{"compound": "TiSn3S4Se4", "space_group": "Pm", "system": "+3% uniaxial strain along [010], other dimensions held", "method": "r²SCAN+rVV10", "mean distance to the nearest neighbour [Å]": 2.578, "shortest distance from Ti to its first shell of neighbours [Å]": 2.419, "longest distance from Ti to its first shell of neighbours [Å]": 2.671}